Computed values

Calculations on the reaction TiCpCl3* → Ti(cyclo[CCHCHCHCH])Cl3* + H* on Al-terminated Al3Ti(110) with harmonic transition-state theory on rev-vdW-DF2 (remark: this method missed its lab check on barriers) yield a log₁₀ of the forward rate constant k_f (s⁻¹) at 200 °C of 3.7, a log₁₀ of the forward rate constant k_f (s⁻¹) at 300 °C of 5.2, a log₁₀ of the forward rate constant k_f (s⁻¹) at 400 °C of 6.3, a base-10 logarithm of the per-site reverse rate constant in s⁻¹ at 300 °C and unit coverages of 1.3 and a log10 of the reaction probability per gas-surface collision at 300 °C of -3.9.

Calculations on CH3CH(a) → CH3(a) + CH(a) at the Al-terminated Al3Ta(110) surface with harmonic transition-state theory on optB88-vdW//rev-vdW-DF2 (remark: the same calculation in rev-vdW-DF2 missed its lab check on barriers) yield a log₁₀ of the forward rate constant k_f (s⁻¹) at 200 °C of -1.8, a log₁₀ of the forward rate constant k_f (s⁻¹) at 300 °C of 0.8, a log₁₀ of the forward rate constant k_f (s⁻¹) at 400 °C of 2.7 and a base-10 logarithm of the per-site reverse rate constant in s⁻¹ at 300 °C and unit coverages of 0.6.

With harmonic transition-state theory on rev-vdW-DF2, we obtain for the surface reaction Al(CH3CH(CH2)CH3)2(Me-amd)(ads) → Al(CH3CH(CH2)CH3)(Me-amd)(ads) + CH3CH(CH2)CH3(ads) on Al/Co-terminated CoAl(110) (Me-amd: N,N'-dimethylacetamidinate) (remark: this method missed its lab check on barriers; the program warned about an electronic state; the saddle has no imaginary mode on a rigid slab) a log₁₀ of the forward rate constant k_f (s⁻¹) at 200 °C of 8.2, a log₁₀ of the forward rate constant k_f (s⁻¹) at 300 °C of 8.9 and a log₁₀ of the forward rate constant k_f (s⁻¹) at 400 °C of 9.4.

With harmonic transition-state theory on rev-vdW-DF2, we obtain for the reaction CHCHCH* → CHCHC* + H* on Rh(211) (remark: this method missed its lab check on barriers) a log₁₀ of the forward rate constant k_f (s⁻¹) at 200 °C of 12.0, a log₁₀ of the forward rate constant k_f (s⁻¹) at 300 °C of 12.2, a log₁₀ of the forward rate constant k_f (s⁻¹) at 400 °C of 12.4 and a base-10 logarithm of the per-site reverse rate constant in s⁻¹ at 300 °C and unit coverages of 6.5.